Computed values

rhombohedral Bi2Se3, ε_biax = +2% in the (0001) plane
functional: PBE0
calculated VBM–CBM gap: 1.0 eV
lab value: unstrained Bi2Se3 (tetradymite type, R-3m): band gap = 0.28 eV

GaBPSb (space group P3m1)
functional: HSE06@PBE
calculated VBM–CBM gap: 1.3 eV

Al4N3Cl3, 2D sheet, same cell size and shape as Ga4N3Cl3
functional: HSE06@PBE
calculated VBM–CBM gap: 4.3 eV

CdHg2Te3 (space group P3m1)
functional: HSE06 hybrid DFT
remark: doubtful: differences from other cells or methods may come from unequal k-meshes, smearings or other settings
calculated VBM–CBM gap: 0.4 eV

Ga2Al3BN6 (space group P3m1)
functional: DFT (PBE)
calculated VBM–CBM gap: 2.8 eV

tetragonal ZrO2, ε_[001] = -0.5%, uniaxial
functional: GW (G0W0 from LDA)
calculated VBM–CBM gap: 5.7 eV
lab value: unstrained ZrO2 (tetragonal, P42/nmc): band gap = 5.8 eV

ordered Sn0.125Si0.875C (space group Pm)
functional: HSE06@PBE
calculated VBM–CBM gap: 2.5 eV

Ga3Al3P5As (space group Pmm2), ε_[100] = +1%, uniaxial
functional: HSE06@PBE
calculated VBM–CBM gap: 2.1 eV

ordered Ba0.5Sr0.5HfO3 (space group Fm-3m), ε_biax = -3.6% in the (001) plane
functional: AM05
calculated VBM–CBM gap: 3.6 eV

LiNbS3 (space group R-3), ε_[1-100] = -1.5%, uniaxial
functional: HSE06@PBE
calculated VBM–CBM gap: 1.7 eV

Ag3In3SnSb (space group Pm)
functional: DFT (PBE)
calculated VBM–CBM gap: 0.0 eV

rock-salt LaAs (space group Fm-3m)
functional: r2SCAN+D3(BJ)
remark: doubtful: so small a gap may close between the k-points
calculated VBM–CBM gap: 0.0 eV